Computed values

| compound | space group | method | elastic constant C44 [GPa] | elastic constant C55 [GPa] | elastic constant C66 [GPa] |
|---|---|---|---|---|---|
| orthorhombic Y4Pd3Ag | Pmm2 | r2SCAN | 33.8 | 21.5 | 33.1 |